Q: What does r²SCAN ΔSCF on r²SCAN+rVV10 geometries give for a surface Pt atom (bonded to 9 Pt, and to C of the adsorbate; 0.2 Å above the adsorbate-free surface's top heavy atom; one of 2 alike) beside intact adsorbed C2H4 on pristine Pt(111) (coverage 0.94 per nm²)?
A: The Pt 4f7/2 core-level binding energy relative to EF (calibrated against one experimental peak) is 71.42 eV, the XPS chemical shift of Pt 4f7/2 from the substrate component is 0.35 eV, the initial-state component of the Pt 4f7/2 binding energy shift with respect to the substrate line is -0.07 eV and the final-state (screening) contribution to the Pt 4f7/2 binding energy shift from the substrate line is 0.42 eV.